Pd5SnSe2, Ni-for-Pd substitution (10-fold site) in a sheet, 1/20 substitution
functional: HISS
calculated occupied-unoccupied gap: 0.000 eV

wurtz-stannite Cu2HgSiS4, Cr-for-Hg substitution, 1/4 substitution
functional: DD-PBE0
calculated occupied-unoccupied gap: 1.049 eV
total spin magnetic moment of the cell: 4 μ_B
largest atomic spin magnetic moment: 3.502 μ_B

In5AlP2As4 (space group P3m1), Ti-for-In substitution (site 2 of 5), doped with 5% titanium
functional: DFT-HSE06
calculated occupied-unoccupied gap: 0.972 eV
total spin magnetic moment of the cell: 1 μ_B
largest atomic spin magnetic moment: 0.882 μ_B

chalcopyrite CuInS2 (space group I-42d), Ti substituting for Cu, 25% Ti
functional: AM05
remark: doubtful: the moment doesn't fit the electron count, so bands are partly filled on this k-mesh
calculated occupied-unoccupied gap: 0.000 eV

Ba2TiSnO6 (space group Amm2), neutral interstitial Ba, 30 atoms/cell
functional: Hartree-Fock
calculated occupied-unoccupied gap: 7.695 eV

cubic Ca2Sn, P-for-Sn substitution, 1/8 substitution
functional: DFT-HSE06
calculated occupied-unoccupied gap: 0.000 eV

AuCuTeSe3 (space group P21/m), Sb substituting for Te, 1 in 4
functional: SCAN+rVV10
calculated occupied-unoccupied gap: 0.000 eV

Ti6Ga2O (space group Fm-3m)
functional: r2SCAN+D3(BJ)
calculated occupied-unoccupied gap: 0.124 eV

orthorhombic Ba2SiO4, Sb-for-Si substitution, 1/4 substitution
functional: DFT-HSE06
calculated occupied-unoccupied gap: 1.821 eV
total spin magnetic moment of the cell: 1 μ_B
largest atomic spin magnetic moment: 0.242 μ_B

ordered Mg0.25Cd0.75Se (space group P3m1), neutral Mg-site vacancy, 32 atoms/cell
functional: DD-RSH-CAM
calculated occupied-unoccupied gap: 1.065 eV
total spin magnetic moment of the cell: 2 μ_B
largest atomic spin magnetic moment: 0.415 μ_B

CoC6N6H8O2 (space group C2/m), neutral H-site vacancy (site 2 of 3), 46 atoms/cell
functional: DFT-HSE06
calculated occupied-unoccupied gap: 2.225 eV
total spin magnetic moment of the cell: 7 μ_B
largest atomic spin magnetic moment: 3.042 μ_B

pyrite-type GeN2 (space group Pa-3), Ni-for-N substitution, 1/16 substitution
functional: WC
calculated occupied-unoccupied gap: 0.036 eV

ordered GeS0.375Te0.625 (space group Pm), Sb-for-Te substitution (site 1 of 5), 1/10 substitution
functional: rMS-RPBEl
calculated occupied-unoccupied gap: 0.000 eV

Ga6Al3As5TeSb3 (space group P31m), dopant pair: middle
functional: r2SCAN+D3(BJ)-ATM
calculated occupied-unoccupied gap: 0.000 eV

Pb4SnSeTe4 (space group R-3m), In-for-Sn substitution, 1/4 substitution
functional: DFT-r2SCAN
calculated occupied-unoccupied gap: 0.000 eV

In2SnMoO8 (space group Cmmm), neutral Mo-on-In antisite defect, 24 atoms/cell
functional: DFT-HSE06
calculated occupied-unoccupied gap: 1.443 eV
total spin magnetic moment of the cell: 1 μ_B
largest atomic spin magnetic moment: 0.887 μ_B

AgCuCdSiS4 (space group I-4), Sb-for-S substitution, 1/16 substitution
functional: DFT-HSE06
calculated occupied-unoccupied gap: 0.000 eV

Ga2GeO5 (space group Pnnm), C-for-Ga substitution (5-fold site), 1/8 substitution
functional: r2SCAN+D3(BJ)-ATM
calculated occupied-unoccupied gap: 0.000 eV

ordered MoS1.25Se0.75 (space group P3m1), Sb-for-S substitution (site 1 of 5), doped with 20% antimony
functional: HSE06+D3(BJ)
calculated occupied-unoccupied gap: 0.000 eV

LiCa2NSe (space group P4/mmm), C substituting for N, 1 in 8
functional: CAM-B3LYP
calculated occupied-unoccupied gap: 0.000 eV
total spin magnetic moment of the cell: 1 μ_B
largest atomic spin magnetic moment: 0.599 μ_B

ordered Hg0.2Zn0.8S (space group I-4), neutral interstitial Zn, 40 atoms/cell
functional: DD-r2SCANH
calculated occupied-unoccupied gap: 1.760 eV

GaTaO4 (space group Pnc2), neutral Ga-on-Ta antisite defect, 24 atoms/cell
functional: DD-RSH-CAM
calculated occupied-unoccupied gap: 4.115 eV
total spin magnetic moment of the cell: 2 μ_B
largest atomic spin magnetic moment: 0.870 μ_B

CaGeTe2 (space group Pm), Al-for-Ge substitution, 1/8 substitution
functional: DFT-r2SCAN
calculated occupied-unoccupied gap: 0.000 eV

Nb2CuAl3 (space group R-3m), Si-for-Al substitution, 1/12 substitution
functional: DFT-HSE06
calculated occupied-unoccupied gap: 0.000 eV